Computed values

DFT-r2SCAN predicts that an O atom (bonded to 1 In, 1 Ga and 2 Zn; 2.84 Å from the defect) at an O vacancy (charge 0; the missing O was bonded to 1 Ga and 3 Zn; nearest metals Zn at 1.2 Å, Ga at 1.9 Å, Zn at 2.3 Å, Zn at 2.6 Å and Zn at 3.6 Å) in amorphous In-Ga-Zn oxide (In:Ga:Zn = 2:1:2) (remark: such values missed their lab check; a learned potential made the glass) has a quadrupole coupling C_Q of ¹⁷O of -2.73 MHz and a field-gradient asymmetry η of 0.85.

PBEsol on HSE06 geometries predicts that an N vacancy with added O (charge +1; 1.5 Å into the GaN from the interface at the Ga face (0001) of GaN; nearest its centre are O at 0.0 Å, Ga at 2.0 Å and Ga at 2.0 Å) in a stack of GaN(0001)–Al2O3 interface structure (remark: atoms' shifts narrowly missed their lab check; one small model of the interface; the glass has partly ordered) has an initial-state O 1s binding-energy shift caused by the defect (one atom 3.2 Å from the defect's centre) of 0.51 eV.

r²SCAN+rVV10 predicts that the reaction Zr-O + H2 → Zr-H + H-O of one molecule with one Zr-O bond in amorphous Zr2Al2O7 network (at one 2.12 Å bond picked for a low transition state, with the attacked Zr bonded to 6 O, and the leaving O to 2 Al and 1 Zr at angles of 108° and 130° to the bond) (remark: not checked against measurements; a learned potential made the glass; the search is unsure in glasses with a metal) has an energy of the molecule beside the bond before it reacts (relative to the free gas and the empty glass) of 0.36 eV.

PBEsol on r²SCAN geometries predicts that an extra In atom in amorphous Zr41Si11N48 (relaxed from the largest voids, mean over sites) (remark: not checked against measurements; a learned potential made the glass; the glass settled further at some sites) has a solution energy (against bulk In) of 1.19 eV.

r²SCAN with semicore states predicts that an In atom (bonded to 6 O at 2.12 to 2.31 Å) in In-Ga-Zn oxide (amorphous, 4:1:1 metal atomic ratio) (defect-free, quenched sample 6) (remark: such values missed their lab check, which had only other elements; a learned potential made the glass) has a quadrupole coupling C_Q of ¹¹⁵In of 141 MHz.

PBEsol ΔSCF on r²SCAN geometries predicts that F on O's site next to Zr on Al's site in α-Al2O3 (R-3c) (charge -2, atom: F with 2 Al at 1.81 to 1.93 Å, 5 O at 2.17 to 2.36 Å and 1 Zr at 2.20 Å, part of the defect) (remark: such values missed their lab check, which had only other elements) has a core-level F 1s binding-energy shift (relative to F on O's site at charge +1) of -4.14 eV.

PBEsol ΔSCF on r²SCAN+rVV10 geometries predicts that a surface Hf atom (bonded to 6 O, and to N of the adsorbate; 1.5 Å below the adsorbate-free surface's top heavy atom) beside the adsorbed product of the step O-H* + O-Zr(C5H5)(NMe2)2* → (O)2Zr(C5H5)(NMe2)* + HNMe2 (earlier: ZrCp(NMe2)3 binds at O-H and loses NMe2 as HNMe2) on hydroxylated monoclinic HfO2(-111) surface (2.3 terminal OH/nm², 2.3 bridging OH/nm²) (coverage 0.76 per nm²) (remark: its lab check passed, but had no case like this; the product may have lower forms; less sure for a transition metal in a compound) has a core-level Hf 4f7/2 binding-energy shift (relative to the substrate's own line) of -0.10 eV.

DFT-HSE06 predicts that O interstitial near the interface of a-Al2O3 and the (-201) face of β-phase Ga2O3 (0.7 Å into the β-Ga2O3 from interface 1, bonded to 3 Ga at charge +1, bonded to 3 Ga at charge -2, Fermi level at the VBM of β-Ga2O3, against O2 molecules) (remark: one site in one model; not converged with the cell's size; its depth differs with its charge; not checked against measurements) has a formation energy (charge -2) of 8.54 eV.

DFT-HSE06 predicts that the B_Ta defect in Aurivillius-phase SrBi2Ta2O9 (Cmc21) (remark: this charge state isn't settled) has a distance from the B atom to its nearest neighbour, O (charge +1) of 1.43 Å, a displacement of the B atom from the lattice site (charge +1) of 0.99 Å, a distance from the B atom to its nearest neighbour, O (charge -2) of 1.35 Å and a displacement of the B atom from the lattice site (charge -2) of 1.26 Å.

r²SCAN on r²SCAN+rVV10 geometries gives a C atom (bonded to H and 2 N; C-N 1.32 to 1.33 Å) of intact adsorbed 1,2,4-triazole on SiO2 (amorphous, 4.1 surface F per nm²) (coverage 0.69 per nm²) (remark: one small patch, and a learned potential made the glass; the surface is metastable, as it has a lower form) a Bader charge of C (ground state) of 1.12 e, a Bader charge of C (with the core hole, counting its charge) of -0.14 e and an adsorbate's gain of Bader electrons with the core hole (which overstates the charge transfer) of 0.11.

HSE06-D3(BJ)//r²SCAN+rVV10 gives the etch step (*Ge)2(*SiH)Ge• + NF3(g) → (*Ge)2(*SiH)GeF + NF2(g) (the dangling bond taking F from NF3) on hydrogen-passivated Si0.5Ge0.5(100)-2×1 surface with a single H bonded to every dimer atom (1.22 nm² cell) (remark: its k-points omit Γ, so the gap may be too wide; one random arrangement of the alloy) a lowest unoccupied level of the slab (after the step, with any gaseous product gone, relative to vacuum) of -3.55 eV.

DFT-r2SCAN gives a Cl_O-F_O pair in monoclinic ZrO2 (charge 0, on the O site with 3 Zr at 2.05 to 2.16 Å) a Bader charge of Zr (one atom 2.0 Å from the defect's centre) of 2.22 e, a Bader charge of O (one atom 2.4 Å from the defect's centre) of -1.32 e, a Bader charge of Zr (one atom 2.6 Å from the defect's centre) of 2.65 e, a Bader charge of O (one atom 2.6 Å from the defect's centre) of -1.36 e, a Bader charge of O (one atom 2.8 Å from the defect's centre) of -1.31 e and a Bader charge of O (one atom 3.0 Å from the defect's centre) of -1.37 e.